WF6 adsorbed on the clean W(110) surface, molecularly adsorbed at 0.88 per nm² / r²SCAN+rVV10 (remark: this method missed its lab check; at best metastable, as a reacted form is lower in r2SCAN+rVV10) / E_slab+ads − E_slab − E_ads,free -2.19 eV
NH2 on rutile SnO2(110) with a fluorinated surface of 4.7 terminal and 4.7 bridging F per nm², molecularly adsorbed at 0.78 per nm² / HSE06-D3//r²SCAN+rVV10 (remark: not checked against measurements; depends on the slab's thickness) / E_slab+ads − E_slab − E_ads,free -0.83 eV
ZrCp(NMe2)3 adsorbed on α-quartz SiO2(0001) with 9.7 geminal silanols per nm², molecularly adsorbed at 0.70 per nm² / rev-vdW-DF2//r²SCAN+rVV10 (remark: the same calculation in r2SCAN+rVV10 missed its lab check) / E_slab+ads − E_slab − E_ads,free -0.71 eV
XeF2 adsorbed on the fluorinated m-HfO2(-111) surface with a surface F density of 18.3 nm⁻², molecularly adsorbed at 0.76 per nm² / RPBE-D3//r²SCAN+rVV10 (remark: not checked against measurements; the surface is metastable, as it has a lower form; a bond of the surface opens) / E_slab+ads − E_slab − E_ads,free -0.49 eV
HF on the clean TiO2-terminated tetragonal SrTiO3(001) surface, molecularly adsorbed at 0.83 per nm² / RPBE-D3//r²SCAN+rVV10 (remark: not checked against measurements; the real surface's reconstruction is left out; at best metastable, as a reacted form is lower in r2SCAN+rVV10) / E_slab+ads − E_slab − E_ads,free -0.50 eV
H2 adsorbed on β-Si3N4(0001) with 6.0 OH and 6.0 NH per nm², coverage 0.67 per nm², intact / rev-vdW-DF2//r²SCAN+rVV10 (remark: not checked against measurements; the surface is metastable, as it has a lower form) / E_slab+ads − E_slab − E_ads,free -0.07 eV
(2,4-dimethylpentadienyl)(ethylcyclopentadienyl)ruthenium adsorbed on hydroxylated α-Al2O3(0001), with 15.3 bridging OH per nm², molecularly adsorbed at 0.73 per nm² / rev-vdW-DF2//r²SCAN+rVV10 (remark: not checked against measurements) / E_slab+ads − E_slab − E_ads,free -0.88 eV
H2O adsorbed on Ru(10-15) precovered with 8.9 O per nm², 1.35 nm² cell / optB88-vdW//rev-vdW-DF2 (remark: the same calculation in rev-vdW-DF2 missed its lab check on clean surfaces; the layer rearranges into a higher form than its reference, and a lower one may exist; the search may have missed a lower arrangement of the layer) / chemisorption or physisorption energy (negative if bound) -1.03 eV / ΔΔE_ads vs. clean surface (positive = weaker binding) -0.21 eV
aniline adsorbed on bare In0.5Ga0.5As(110), coverage 0.69 per nm², intact / RPBE-D3//r²SCAN+rVV10 (remark: the same calculation in r2SCAN+rVV10 missed its lab check; the alloy is an ordered stand-in) / E_slab+ads − E_slab − E_ads,free -1.10 eV
(2,4-dimethylpentadienyl)(ethylcyclopentadienyl)ruthenium adsorbed on Si(100)-(2×1), with one OH and one H on each dimer, and every OH on the same side of the row, coverage 0.85 per nm², intact / rev-vdW-DF2//r²SCAN+rVV10 (remark: not checked against measurements) / E_slab+ads − E_slab − E_ads,free -0.87 eV
Mo(CH2CHCH2)4 adsorbed on Mo(110) / optB88-vdW//rev-vdW-DF2 (remark: the same calculation in rev-vdW-DF2 missed its lab check) / chemisorption or physisorption energy (negative if bound) -2.16 eV / formation energy (reference species: Mo(s), CH4(g), H2(g)) 11.08 eV
NH2 adsorbate on hydroxylated hexagonal wurtzite ZnO(10-10) with surface densities of 3.0 nm⁻² terminal OH, 3.0 nm⁻² bridging OH and 3.0 nm⁻² H2O, molecularly adsorbed at 0.75 per nm² / rev-vdW-DF2//r²SCAN+rVV10 (remark: not checked against measurements) / E_slab+ads − E_slab − E_ads,free -0.55 eV
Co(iPr-amd)2 adsorbed on Si-terminated CoSi2(111), iPr-amd: N,N'-diisopropylacetamidinate / rev-vdW-DF2 (remark: this method missed its lab check) / chemisorption or physisorption energy (negative if bound) -2.64 eV / formation energy (reference phases: Co(s), CH4(g), NH3(g), H2(g)) 12.62 eV
SiH3CH3(ads) on NiSi2(111) with Si termination / optB88-vdW//rev-vdW-DF2 (remark: the same calculation in rev-vdW-DF2 missed its lab check) / chemisorption or physisorption energy (negative if bound) -0.35 eV / formation energy (gas-phase references: CH4, SiH4, H2) -0.10 eV
Si2Cl6 adsorbed on a free monolayer of h-BN, coverage 0.74 per nm², intact / ωB97M-V//r²SCAN+rVV10 (remark: not checked against measurements) / E_slab+ads − E_slab − E_ads,free -0.57 eV
HCOOH adsorbed on bare rutile TiO2(110), coverage 0.87 per nm², intact / rev-vdW-DF2//r²SCAN+rVV10 (remark: depends on the slab's thickness; at best metastable, as a reacted form is lower in r2SCAN+rVV10) / E_slab+ads − E_slab − E_ads,free -1.26 eV
NH3 bound to the silicon-terminated (10-11) face of hexagonal-phase MoSi2 / rev-vdW-DF2 (remark: this method missed its lab check) / chemisorption or physisorption energy (negative if bound) -0.95 eV
SiCl3F adsorbed on Co/Si-terminated CoSi(100) / r²SCAN+rVV10//rev-vdW-DF2 (remark: the same calculation in rev-vdW-DF2 missed its lab check; the slab's lower magnetic state isn't used) / chemisorption or physisorption energy (negative if bound) -0.70 eV / formation energy (gas-phase reference states: HF, SiH4, HCl, H2) -4.57 eV
N2O adsorbed on Ge(100)-(2×1), with one Cl on each dimer atom, coverage 0.78 per nm², intact / HSE06-D3//r²SCAN+rVV10 (remark: not checked against measurements) / E_slab+ads − E_slab − E_ads,free -0.21 eV
clean GaAs(110) with adsorbed BCl3, molecularly adsorbed at 0.74 per nm² / r²SCAN+rVV10 (remark: this method missed its lab check) / E_slab+ads − E_slab − E_ads,free -1.08 eV
SnCl4/hydroxylated m-ZrO2(-111), bridging OH density 4.5 nm⁻², molecularly adsorbed at 0.75 per nm² / HSE06-D3//r²SCAN+rVV10 (remark: not checked against measurements; a bond of the surface opens) / E_slab+ads − E_slab − E_ads,free -3.02 eV
adsorbed [Al(N(CH3)2)2(acac)] on the aluminum/scandium-terminated (111) surface of Al3Sc, acac: acetylacetonate / RPBE//rev-vdW-DF2 (remark: the same calculation in rev-vdW-DF2 missed its lab check) / chemisorption or physisorption energy (negative if bound) 0.55 eV / ΔE_f (vs. Al(s), CH4(g), H2O(g), NH3(g), H2(g)) 9.42 eV
aniline adsorbed on GaN(0001), with NH2 on three in four of the top Ga atoms and NH3 on the rest, coverage 0.95 per nm², intact / r²SCAN+rVV10 (remark: not checked against measurements; the slab has an unscreened polarization field) / E_slab+ads − E_slab − E_ads,free -0.67 eV
TiCl4 adsorbed on the clean Al(111) surface, molecularly adsorbed at 0.91 per nm² / RPA@PBEsol//r²SCAN+rVV10 (remark: not checked against measurements) / E_slab+ads − E_slab − E_ads,free -1.30 eV
atomic F adsorbed on hydroxylated hexagonal La2O3(0001), with 10.0 OH per nm², adsorbate loading of 0.83 per nm² / HSE06-D3//r²SCAN+rVV10 (remark: not checked against measurements; one of several forms of this termination; the surface is metastable, as it has a lower form) / E_slab+ads − E_slab − E_ads,free -3.17 eV / adsorption energy per half F2 molecule consumed, free F2 as reference -2.40 eV
H2 adsorbed on Al/Ni-terminated NiAl(110) precovered with 8.5 CH3 per nm², 0.94 nm² cell / rev-vdW-DF2 (remark: this method missed its lab check on clean surfaces) / chemisorption or physisorption energy (negative if bound) -0.06 eV / ΔΔE_ads vs. clean surface (positive = weaker binding) -0.02 eV
HCl adsorbed on hydroxylated MgO(111), with 13.1 bridging OH per nm², molecularly adsorbed at 1.09 per nm² / ωB97M-V//r²SCAN+rVV10 (remark: not checked against measurements; at best metastable, as a reacted form is lower in r2SCAN+rVV10) / E_slab+ads − E_slab − E_ads,free -0.15 eV
Hf(OMe)4 adsorbed on diamond(100)-(2×1), with one H on each dimer atom, coverage 0.99 per nm², intact / HSE06-D3//r²SCAN+rVV10 (remark: not checked against measurements; counts from the monomer, though the vapour can be largely dimers) / E_slab+ads − E_slab − E_ads,free -0.58 eV
SiF3I on Ni-terminated δ-Ni2Si(100), axes b < a < c / r²SCAN+rVV10//rev-vdW-DF2 (remark: the same calculation in rev-vdW-DF2 missed its lab check) / chemisorption or physisorption energy (negative if bound) -0.96 eV / formation energy (gas-phase reference states: HF, SiH4, HI, H2) -5.70 eV
SiH2Cl2(ads) on Rh(211) / rev-vdW-DF2 (remark: this method missed its lab check) / chemisorption or physisorption energy (negative if bound) -0.89 eV / formation energy (gas-phase references: HCl, SiH4, H2) -2.48 eV
C2H4 adsorbed on the clean Ir(111) surface, molecularly adsorbed at 0.98 per nm² / r²SCAN+rVV10 (remark: this method missed its lab check) / E_slab+ads − E_slab − E_ads,free -1.45 eV
CpH adsorbed on bare NiSi(010), in the setting Pnma, whose b is the shortest axis, molecularly adsorbed at 0.89 per nm² / vdW-DF2 (remark: not checked against measurements; the thin slab distorts; the surface is metastable, as it has a lower form) / E_slab+ads − E_slab − E_ads,free -1.29 eV